Computed values

Formula & Space group & Method & Spectral weight on magnetic ions normalised to the total at the poorer edge of the DMFT energy gap, assigned 0 if there is no gap or a broad band sets it [%] \\
\hline
titanium oxide Ti3O4 & I4/mmm & r²SCAN+DMFT at 600 K with a fixed double counting & 0.00 \\
hafnium tungsten nitride HfW3N4 & Pm-3m & PBEsol+DMFT at 600 K & 0.00 \\